First-principles data

Crystal  Space group  Case  Theory  Remark  Result
SiO2(101) (α-cristobalite, 4.9 single silanols/nm²)  -  band of the O-H stretch of OH bonded to Zr (the 2nd highest in wavenumber of 3 such; one mode per cell) at the reacting site before the step Zr-O-H* + Hf(NMe2)4 → Zr-O-Hf(NMe2)3* + HNMe2 (earlier: ZrCl4 binds at O-H and loses Cl as HCl, then H2O replaces the grafted group's Cl with OH, releasing HCl (three times)), cell area 1.6 nm²  r2SCAN+rVV10  such values missed their lab check in r2SCAN+rVV10  harmonic vibrational frequency 3841 cm-1; anharmonic frequency (Morse estimate) 3655 cm-1; harmonic frequency of the deuterated isotopologue (D replacing H) 2797 cm-1
bare Ru(0001)  -  band of the antisymmetric deformation of CH3 bonded to three Ru (2 modes per cell) at the reacting site after the step SiMe3* → SiMe2* + Me* (earlier: SiMe3(NMe2) dissociates at its bond to NMe2), 1.0 nm² cell  GGA-PBEsol  such values missed their lab check in r2SCAN+rVV10; the product may have lower forms  harmonic band position averaged over modes with intensities as weights 1221 cm-1
amorphous InGaZnO4 with 6.9 OH/nm²  -  band of the torsion of OH bonded to Ga (mixed with the bend of OH bonded to In and Zr; 2 modes per cell) at the reacting site after the step O-ZrCl3* + H2O → O-ZrCl2(OH)* + HCl (earlier: ZrCl4 binds at O-H and loses Cl as HCl), cell area 1.2 nm²  r2SCAN+rVV10  such values missed their lab check in r2SCAN+rVV10; one small patch, and a learned potential made the glass; other bonds also changed, which the equation doesn't show; the product may have lower forms  harmonic band position averaged over modes with intensities as weights 492 cm-1; harmonic frequency of the deuterated isotopologue (D replacing H) 355 cm-1
4H-CSi  P6_3mc  Be(Si) center, 4H polytype, charge -2, C3v symmetry, local vibrational mode: the highest of 3, mostly of atoms other than the defect's Be, in a phonon gap  RPBE at r2SCAN's lattice  its lab check passed, but had no case like this  harmonic frequency 693 cm-1
amorphous HfO2 with 6.7 OH/nm²  -  band of the bend of OH bonded to two Hf (the 2nd highest in wavenumber of 5 such; one mode per cell) at the reacting site before the step O-H* + MoO2Cl2 → O-MoO2Cl* + HCl, cell area 1.2 nm²  GGA-PBEsol  such values missed their lab check in r2SCAN+rVV10; one small patch, and a learned potential made the glass  harmonic vibrational frequency 773 cm-1
hexagonal GeO2  -  (Si(Ge)–Al(Ge)) defect complex, charge -1, C1 symmetry, local vibrational mode: the 10th highest of 11, in a phonon gap  r2SCAN meta-GGA  its lab check passed, but had no case like this  harmonic frequency 374 cm-1; harmonic LVM frequency ω with ³⁰Si instead of ²⁸Si as the defect Si atom 373 cm-1
Si(001)-2×1 with the top layer replaced by Ge, clean elsewhere  -  band of the wag of SiH2 bonded to two Ge (one mode per cell) at the reacting site before the step SiH2* → SiH* + H* (bridging neighbouring atoms of two dimers in one row (Ge and Ge)), cell area 2.4 nm²  r2SCAN+rVV10  -  harmonic vibrational frequency 640 cm-1; harmonic frequency of the deuterated isotopologue (D replacing H) 478 cm-1
pristine β-Si3N4(0001)  -  band of the N-C stretch of CH3 bonded to N (mixed with the N-C stretch of CH2 bonded to C and N; the higher in wavenumber of 2 such; one mode per cell) at the reacting site after the step Hf(NEtMe)4 → Hf(NEtMe)3* + NEtMe*, cell area 1.5 nm²  rev-vdW-DF2  such values missed their lab check in r2SCAN+rVV10; the product may have lower forms  harmonic vibrational frequency 1006 cm-1
Ge  -  (S(Ge)–C(Ge)) defect complex, at the measured lattice, charge +1, C3v symmetry, local vibrational mode: the 2nd highest of 2  r2SCAN meta-GGA  -  harmonic frequency 327 cm-1; vibrational wavenumber in the harmonic approximation using a cell with 64 sites and a single k point 327 cm-1; harmonic frequency with ¹³C substituted for ¹²C at the defect C atom 317 cm-1
cubic AsB  F-43m  (V(B)–C(As)) defect complex, charge 0, C3v symmetry, local vibrational mode: the 2nd highest of 5, mostly of atoms other than the defect's C, 2-fold degenerate, in a phonon gap  r2SCAN meta-GGA  its lab check passed, but had no case like this; a nearby empty level may soften the modes too much; another spin is lower in r2SCAN; less sure, as it changed much with one k-point  harmonic frequency 532 cm-1
MgO  -  (Ti(Mg)–B(Mg)) defect complex, charge +1, C1 symmetry, local vibrational mode: the 4th highest of 4  r2SCAN meta-GGA  its lab check passed, but had no case like this  harmonic frequency 750 cm-1; harmonic LVM frequency for ¹⁰B instead of ¹¹B at the defect B site 770 cm-1
bare (111)-oriented Ir  -  band of the umbrella of CH3 bonded to O (one mode per cell) at the reacting site before the step OMe* + H* → MeOH (earlier: MeOH dissociates at a bond to H), cell area 1.0 nm²  GGA-PBEsol  such values missed their lab check in r2SCAN+rVV10  harmonic vibrational frequency 1336 cm-1
OH-terminated α-Al2O3(0001) with 15.3 bridging OH nm⁻²  -  band of the antisymmetric Si-C stretch of CH3 bonded to Si (mixed with the Al-O stretch of OH bonded to two Al; rock of CH3 bonded to Si; 2 modes per cell) at the reacting site after the step O-H* + SiMe3(NMe2) → O-SiMe3* + HNMe2, cell area 1.4 nm²  rev-vdW-DF2  such values missed their lab check in r2SCAN+rVV10; the product may have lower forms  harmonic band position averaged over modes with intensities as weights 643 cm-1
AlN(10-10) passivated with one NH2 group on every outermost Al and one H atom on every outermost N  -  band of the N-H stretch of NH bonded to Al and Hf (one mode per cell) at the reacting site after the step N-H* + N-Hf(NH2)3* → (N)2Hf(NH2)2* + NH3 (earlier: HfCl4 binds at N-H and loses Cl as HCl, then NH3 replaces the grafted group's Cl with NH2, releasing HCl (three times)), cell area 0.9 nm²  rev-vdW-DF2  the product may have lower forms  harmonic vibrational frequency 3430 cm-1
β-Ga2O3  C2/m  N on O's site next to Si on Ga's site, charge 0, at a 4-fold site of O and a 4-fold site of Ga, Cs symmetry, local vibrational mode: the 2nd highest of 4  PBEsol at r2SCAN's lattice  its lab check passed, but had no case like this; may lie within the host's longitudinal optical band  harmonic frequency 822 cm-1
AsGa  -  (Si(As)–Se(As)) defect complex, charge 0, Cs symmetry, local vibrational mode: the highest of 3  RPBE at r2SCAN's lattice  -  vibrational wavenumber in the harmonic approximation using a cell with 64 sites and a single k point 401 cm-1
zincblende ZnS(110) surface with one H2S adsorbed per surface Zn atom and 1/3 of the molecules dissociated to SH + H  -  band of the Mo-S stretch of S bonded to Mo and Zn (one mode per cell) at the reacting site after the step S-H* + MoO2Cl2 → S-MoO2Cl* + HCl, cell area 1.2 nm²  rev-vdW-DF2  the product may have lower forms  harmonic vibrational frequency 448 cm-1
OZn  -  (Li(i)–Ag(Zn)) defect complex, charge 0, Cs symmetry, local vibrational mode: the highest of 6  RPBE at r2SCAN's lattice  its lab check passed, but had no case like this  harmonic frequency 732 cm-1
wurtzite GaN  P63mc  Sn on Ga's site next to interstitial N, charge 0, C1 but nearly Cs symmetry, local vibrational mode: the 2nd highest of 4  RPBE at r2SCAN's lattice  -  harmonic frequency 772 cm-1
bare Al(111)  -  band of the umbrella of CH3 bonded to Al (one mode per cell) at the reacting site after the step SiMe3* → SiMe2* + Me* (earlier: SiMe3(NMe2) dissociates at its bond to NMe2), 1.1 nm² cell  r2SCAN+rVV10  such values missed their lab check in r2SCAN+rVV10; the product may have lower forms  harmonic vibrational frequency 1185 cm-1; harmonic frequency of the deuterated isotopologue (D replacing H) 923 cm-1
cubic O3Y2  -  (V(O)–Si(Y)) defect complex, charge +3, C1 symmetry, local vibrational mode: the 2nd highest of 4  r2SCAN meta-GGA  its lab check passed, but had no case like this  harmonic frequency 803 cm-1; harmonic LVM frequency ω with ³⁰Si instead of ²⁸Si as the defect Si atom 792 cm-1
HfO4Si  I4_1/amd  (P(Si)–B(Si)) defect complex, charge 0, Cs symmetry, local vibrational mode: the 2nd highest of 6, mostly of atoms other than the defect's P and B, in a phonon gap  r2SCAN meta-GGA  its lab check passed, but had no case like this  harmonic frequency 853 cm-1